{"compound": "borosilicate glass with four B to 15 Si (modelled as Si30B8O72)", "system": "reaction B-O + NH3 → B-NH2 + H-O of one molecule with one B-O bond, at one 1.36 Å bond picked as typical, with the attacked B bonded to 3 O, and the leaving O to 1 B and 1 Si at an angle of 125° to the bond, with the molecule beside it, before it reacts", "method": "r²SCAN+rVV10", "remark": "the glass is a bond-switching model", "Bader charge of the attacked B [e]": 2.42, "Bader charge of the leaving O [e]": -1.62, "Bader charge of the molecule's N [e]": -1.36, "Bader charge of the transferred H [e]": 0.46}
{"compound": "amorphous mixed oxide of indium, gallium and zinc in the atomic proportions 2:2:1", "system": "O atom (neighbours Ga at 1.97 Å (which has 5 O), In at 2.17 Å (5 O), In at 2.32 Å (5 O), In at 2.33 Å (5 O)), quenched structure 6, no defects", "method": "r²SCAN ΔSCF", "remark": "not checked against measurements; a learned potential made the glass", "core-level O 1s binding-energy shift (relative to its element's mean in the defect-free film) [eV]": -0.03}
{"compound": "the reaction N(CH3)2* + CH3OH* → HN(CH3)2* + CH3O* on Mo(111)", "method": "optB88-vdW//rev-vdW-DF2", "remark": "the same calculation in rev-vdW-DF2 missed its lab check", "activation barrier from the separately adsorbed reactants [eV]": 0.20}
{"compound": "B3 aluminum antimonide", "system": "As_Sb, neutral charge state, defect density 1×10²⁰ cm⁻³", "method": "r²SCAN + T-matrix and Boltzmann transport", "remark": "this method missed its lab check", "lattice thermal conductivity at 200 K [W/(m K)]": 56.1, "lattice thermal conductivity at 400 K [W/(m K)]": 29.3, "lattice thermal conductivity at 600 K [W/(m K)]": 19.5}